According to r²SCAN, the (110) facet of neptunium monoselenide (NpSe) (Fm-3m, #225) (8.0 Å film) has a work function Φ of 2.86 eV.

According to HSE, a (100) film of Ta3WMo2 (about 9 Å thick (on the ordered crystal's own axes), with Nb for the outermost Mo) has a work function Φ of 4.96 eV.

At the r2SCAN+SOC level, the (010) facet of Nb3Pd (Cmmm, #65) (4.4 Å film) shows a work function Φ of 4.30 eV.

At the r²SCAN level, the (110) facet of SrRh2SiGe (P4/nmm, #129) (8.5 Å film) shows a work function Φ of 3.66 eV.